At the RPBE//rev-vdW-DF2 level, CHOH* → CH* + OH* on Mo(321) (remark: not checked against measurements) shows a ΔE of reaction with adsorbates at infinite separation of -2.33 eV.
According to HSE06-D3(BJ)//r²SCAN+rVV10, the reaction O-H* + HfCp2Cl2 → O-Hf(C5H5)Cl2* + CpH (HfCp2Cl2 = dichlorobis(cyclopentadienyl)hafnium) at a full inhibitor layer of acetic acid (bound by AcOH + OH* → C2H3O2* + H2O; 6.7 per nm²), less one molecule per cell, on amorphous HfO₂ with 6.7×10¹⁴ OH/cm² (1.19 nm² cell) (remark: not checked against measurements; a surface atom is drawn up, over an unknown barrier; one patch of a glass that a learned potential made) has a reaction energy from the separated reactants to the adsorbed products of -0.86 eV and a reaction energy between isolated reactants and isolated products of -0.42 eV.
According to optB88-vdW//r²SCAN+rVV10, the reaction O-H* + Ru(acac)3 → O-Ru(acac)2* + Hacac (Ru(acac)3 = tris(acetylacetonato)ruthenium) at a full inhibitor layer of (dimethylamino)trimethylsilane (bound by SiMe3(NMe2) + H* → SiC3H9* + C2H7N; 2.8 per nm²), less one molecule per cell, on amorphous SiO₂ with 4.1×10¹⁴ OH/cm² (1.45 nm² cell) (remark: not checked against measurements; one patch of a glass that a learned potential made; the slab has a lower form) has a reaction energy from the separated reactants to the adsorbed products of -0.32 eV and a reaction energy between isolated reactants and isolated products of 0.28 eV.
According to HSE06-D3(BJ)//r²SCAN+rVV10, the reaction nPrCOOH → C4H7O2* + H* (nPrCOOH = butanoic acid) on amorphous Al₂O₃ with 7.2×10¹⁴ OH/cm² (1.11 nm² cell) (remark: not checked against measurements; one patch of a glass that a learned potential made; other bonds change too; the slab has a lower form) has a reaction energy from the separated reactants to the adsorbed products of -1.69 eV.
According to RPBE//rev-vdW-DF2, C₂H₅* + O* → C₂H₄* + OH* on Ir(211) (remark: not checked against measurements) has a ΔE of reaction with adsorbates at infinite separation of -0.31 eV.
According to optB88-vdW//r²SCAN+rVV10, the reaction [C4H9S]* + MoCl5 → Cl* + [C4H9S]MoCl4 at a full inhibitor layer of butanethiol (bound by BuSH → C4H9S* + ½ H2; 6.1 per nm²) on bare Cu(111) slab (1.48 nm² cell) (remark: not checked against measurements; the separated products may be too high) has a reaction energy between isolated reactants and isolated products of 0.31 eV.
At the r²SCAN+rVV10 level, the reaction O-H* + MoO2Cl2 → O-MoOCl2(OH)* at a full inhibitor layer of trimethoxy(propyl)silane (bound by Si(nPr)(OMe)3 + H* → SiC5H13O2* + CH4O; 1.8 per nm²) on O-terminated TiN(111) with 1 ML O on the sites of the next N layer and H on 1/3 of the O atoms (1.62 nm² cell) (remark: not checked against measurements) shows a reaction energy from the separated reactants to the adsorbed products of -1.37 eV.
At the optB88-vdW//r²SCAN+rVV10 level, the reaction AlMe2(OiPr) → AlC4H10O* + CH3* (AlMe2(OiPr) = isopropoxodimethylaluminium) at a full inhibitor layer of acetylacetone (enol) (bound by Hacac → C5H7O2* + ½ H2; 2.7 per nm²), less one molecule per cell, on bare W(110) slab (1.48 nm² cell) (remark: not checked against measurements) shows a reaction energy from the separated reactants to the adsorbed products of -2.49 eV.
At the r²SCAN+rVV10 level, the reaction NH2* + H* → NH3(g) (recombinative desorption) at two neighbouring top atoms (B-NH2 and Ga-H) on H/GaN(0001), with the reaction site excluded from the H coverage (H on three top atoms in four, 1.05 nm² cell) (remark: not checked against measurements; the reference surface relaxed to a lower form) shows a net reaction energy to the desorbed, separated products of 2.27 eV, a reaction energy with products still adsorbed of 0.92 eV and a ΔE_des of the gaseous product of 1.35 eV.
At the rev-vdW-DF2 level, the reaction Ru(Me-amd)2(CO)2* + O* → Ru(Me-amd)(CO)2* + CH3NC(CH3)(O)NCH3* on Ru(10-15) (Me-amd: N,N'-dimethylacetamidinate) (remark: this method puts whole depositions too far uphill) shows a ΔE of reaction with adsorbates at infinite separation of -0.19 eV.
According to RPBE//rev-vdW-DF2, the reaction Rh(CH2CHCHCH2)(Cp)* → Rh(Cp)* + CH2CHCHCH2* on Rh(211) (remark: this method puts whole depositions too far uphill) has a ΔE of reaction with adsorbates at infinite separation of -1.75 eV.
At the rev-vdW-DF2 level, the reaction Ni(EtCp)* + H* → Ni* + EtCpH* on Si-terminated NiSi2(111) (EtCpH: 1-ethylcyclopentadiene) (remark: this method puts whole depositions too far uphill) shows a ΔE of reaction with adsorbates at infinite separation of 0.11 eV.